Calculated properties

PET-MAD-S 1.6 (machine-learned potential) gives IrCsS2(11-20) in P63/mmc (film 7.5 angstroms in thickness) an E_surf of 0.69 J m-2.

DFT (PBEsol) gives Cd substituting for Sc in Rb2ScAgF6 in R-3 (1 in 4) a calculated largest gap near EF of 2.695 eV and a calculated ε(lowest unoccupied) − ε(highest occupied) of 0.000 eV.